adsorbed ClF₃ on unpassivated Si(100) with a p(2×2) buckled-dimer reconstruction, coverage 0.85 per nm², reacted: split into Cl (on Si) and 3 × F (on Si), 3 Cl-F bonds opened / r2SCAN+rVV10 (remark: this method missed its lab check) / reactive adsorption energy E_ads vs. gas-phase adsorbate (more negative = stronger binding) -15.07 eV
atomic O adsorbed on α-cristobalite SiO2(101) with 2.4 OSiMe3 and 2.4 OH per nm², coverage 0.61 per nm², reacted: CH3O (with CH3 from the surface, on Si) / rev-vdW-DF2//r2SCAN+rVV10 (remark: not checked against measurements; one of several forms of this termination; other products may be lower) / reactive adsorption energy E_ads vs. gas-phase adsorbate (more negative = stronger binding) -5.87 eV
HCl on Ru(0001) precovered with 0.25 ML O in hcp sites, (2×2) cell, coverage 0.99 per nm², reacted: split into Cl (on Ru) and H (on Ru), 1 Cl-H bond opened / r2SCAN+rVV10 (remark: not checked against measurements; other products may be lower) / reactive adsorption energy E_ads vs. gas-phase adsorbate (more negative = stronger binding) -1.74 eV
atomic F adsorbed on diamond(100)-(2×1), with one H on each dimer atom, coverage 0.99 per nm², reacted: HF (with H from the surface, unbound) / rev-vdW-DF2//r2SCAN+rVV10 (remark: not checked against measurements) / reactive adsorption energy E_ads vs. gas-phase adsorbate (more negative = stronger binding) -2.09 eV / reactive adsorption energy (against half a free F2 molecule) -0.91 eV